Simulation summary

Q: What does optB86b-vdW give for an AbA CbC-stacked heterobilayer of Janus H-MoSTe (S-Mo-Te from bottom to top) on MoSe2 (site order bottom to top, uppercase = anion, coherently strained layers) (remark: not checked against measurements)?
A: The valence band maximum with respect to the top-surface vacuum level is -3.895 eV and the conduction band edge Ec relative to the vacuum level on the upper side is -3.483 eV.

Q: What does ωB97M-V//ωB97X-D3(BJ) give for the gas-phase electron-impact dissociative ionization CrO2I2 + e⁻ → O⁺ + CrOI2 + 2e⁻ (remark: not checked against measurements; unsure, as CCSD(T) disagrees; the double hybrid and the other functionals disagree)?
A: The 0 K thermochemical threshold energy is 17.33 eV.

Q: What does HSE06 give for the point defect Co_Ga in GaInO4Zn (P2/m) (Ga and Zn ordered in rows, charge +1, spin 3/2, about Cs symmetry, nucleus: O with 1 Co at 1.84 Å and 3 In at 2.31 to 2.32 Å, 1.84 Å from the atom with the most spin) (remark: the ground state is unsure)?
A: The principal component of A(¹⁷O) with the smallest absolute value is 8.57 MHz, the ¹⁷O principal hyperfine coupling constant (middle by magnitude) is -9.29 MHz, the largest-magnitude principal value of the ¹⁷O hyperfine tensor is -17.4 MHz and the core-polarization contribution to the ¹⁷O isotropic hyperfine coupling constant is -2.65 MHz.

Q: What does rev-vdW-DF2 give for the transition state for inward diffusion of C at NiSi(111) with mixed Ni/Si termination (axes b < a < c, 1.3 C atoms/nm², between its most stable site on the surface and that up to 2.15 Å deep) (remark: the saddle leads to a state with a displaced host atom)?
A: The height h of C above the top atoms of the bare surface is 0.01 Å, the shortest d(C–Ni) is 1.86 Å, the shortest d(C–Si) is 1.87 Å and the net Bader charge of C is -1.21 e.

Q: What does HSE06 give for HfO2 in the tetragonal P42/nmc structure with Nb replacing 12.5% of the cations and N replacing 6.25% of the anions (unstressed, disorder represented by a single Hf28Nb4O60N4 quasirandom cell) (remark: not checked against measurements; the tetragonal cell is distorted, and is tetragonal only on average)?
A: The orientationally averaged ε∞ is 4.76.

Task: estimate the BEEF-vdW on rescaled rev-vdW-DF2 geometries result for substitutional In at a lattice site 0.7 Å below the stepped Ir(211) surface (In displaced from the lattice site after relaxation) (remark: the same calculation in rev-vdW-DF2 missed its lab check on pure metals).
Answer: In-on-Ir defect formation energy E_f (chemical potentials: gas-phase InH3 − 3/2 H2 for In, elemental solid for Ir) -3.29 eV and ΔE_seg (this site minus the equivalent site at 4.6 Å depth) -2.08 eV

Task: estimate the RPBE on rev-vdW-DF2 geometries result for one Sb atom on free-standing pristine monolayer 1H-NbS2 (remark: the same calculation in r2SCAN+rVV10 missed its lab check).
Answer: E_ads at the most favorable site, referenced to the isolated atom, positive for binding 2.04 eV and transition-state energy for penetration relative to the free atom 3.22 eV

Q: What does CCSD(T)//ωB97X-D3(BJ) give for gaseous InCl(OMe) (name: chloro(methoxo)indium) (remark: not checked against measurements)?
A: The vertical ionization energy is 8.60 eV, the IE_ad is 7.77 eV, the EA (vertical) is 2.42 eV, the adiabatic electron affinity is 3.03 eV and the first VDE of the corresponding monoanion is 3.47 eV.

Q: What does HSE06 give for a nearest-neighbor B_Si–Zn_Si pair in diamond cubic Si (Fd-3m) (overall spin moment 0 μB when the defect charge is -1, 1 μB when it is -2) (remark: the pair isn't bound at some charges; other motions may carry the capture; such barriers missed their lab check, and real ones can be far lower)?
A: The nonradiative hole capture barrier in the Marcus approximation, charge state -2 before capture is 0.30 eV.

Task: estimate the r2SCAN ΔSCF on r2SCAN+rVV10 geometries result for a C atom (in C4F4; bonded to F and C, and to Ni and Al of the surface) of reacted hexafluorobutadiene (split into 2 × F (on Al) and C4F4 (on Al and Ni)) on bare NiAl(110) (coverage 1.08 per nm²) (remark: not checked against measurements; other products may be lower).
Answer: C 1s core-level shift relative to C bonded to 2 F and one C in gas-phase C4F6 after adding the work function of the adsorbate-free surface -5.74 eV, initial-state component of the C 1s binding-energy shift with respect to C bonded to 2 F and another C in the free C4F6 molecule (vacuum-referenced by adding the adsorbate-free surface's work function) -2.44 eV and C 1s final-state shift vs. C bonded to 2 F and one C in gas-phase C4F6 after addition of the adsorbate-free substrate's work function -3.30 eV

Q: What does HSE06 (relaxed in HSE06) give for hydrogen interstitial (H_i) in amorphous In-W oxide with In:W = 14:1 (S1 (156-atom structural model)) (remark: a learned potential made the glass; not checked against measurements; the RPA puts such levels lower in energy)?
A: The thermodynamic transition level (+1/-1) below EC (most favorable site per charge state, only hydride configurations at q = -1) is -1.32 eV and the thermodynamic (+1/-1) level measured downwards from the conduction band minimum, with the site optimized separately for each charge state is -0.93 eV.

Task: estimate the ωB97M-V//ωB97X-D3(BJ) result for the gas-phase dissociation RhCl2(OH)⁺ → RhCl(OH) + Cl⁺ (remark: not checked against measurements).
Answer: dissociation energy (T = 0 K) 5.28 eV

Q: What does LAK on r2SCAN geometries give for a Ga atom (bonded to 4 O; 3.97 Å from the defect) at interstitial H (charge -1; as H on metal; nearest metals Ga at 1.6 Å, In at 2.5 Å, Zn at 3.3 Å, Zn at 3.3 Å and In at 3.3 Å) in In-Ga-Zn oxide (amorphous, 2:2:1 metal atomic ratio) (remark: such values missed their lab check; a learned potential made the glass; usually not the lowest form at this charge)?
A: The ⁷¹Ga quadrupole coupling C_Q (eQV_zz/h) is -16.8 MHz.

Task: estimate the r2SCAN+rVV10 result for the point defect Co_B in hexagonal BN.
Answer: Bader charge of the Co atom in charge state +1 1.29 e, Bader charge of the Co atom in charge state -1 1.10 e and Bader charge of the Co atom in charge state -2 0.83 e

Task: estimate the r2SCAN+rVV10 result for the etch step (*C)2SiH2 + H(g) → (*C)SiH2• + *CH (H• breaking the Si-C back bond, from the C side; once the site has reacted with 1 H2) on 4H-SiC(0001), with one H on each top Si atom (0.98 nm² cell) (remark: on the hexagonally stacked one of this polytype's two terraces; other bonds change too).
Answer: ZPE correction to ΔE_rxn (product relative to separated reactants) 0.28 eV

Q: What does rev-vdW-DF2 give for SiH2N(C(CH3)(NCH3))(CH3) on Si-terminated NiSi2(111)?
A: The minimum bond length from adsorbed-species nitrogen to surface silicon is 1.89 Å, the d_min(Si_ads-Si_surf) is 2.33 Å, the length of the longest C-N bond within the adsorbed species is 1.48 Å, the adsorbate C–C bond length is 1.50 Å, the intramolecular N–Si bond length of the adsorbed species is 1.82 Å and the length of the longest Si-H bond within the adsorbed species is 1.50 Å.